Calculated properties

Compound & Case & Theory & Normal stress σ at a strain of 18% [GPa] & Normal stress σ at a strain of 21% [GPa] & Normal stress σ at a strain of 21.75% [GPa] & Normal stress σ at a strain of 22.5% [GPa] & Normal stress σ at a strain of 24% [GPa] & Normal stress σ at a strain of 27% [GPa] \\
\hline
perfect crystal of fcc Rh & uniaxial extension normal to (111), 0 K, transverse dimensions held constant, no shearing, minimal periodic cell forbids slip, + = tension & RPBE & 34.9 & 35.0 & 34.9 & 34.8 & 34.4 & 33.3 \\